First-principles data

compound & space group & method & enthalpy of formation [eV/atom] \\
\hline
Cr2Ir2Co2GaSi & P-4m2 & PBEsol & -0.27 \\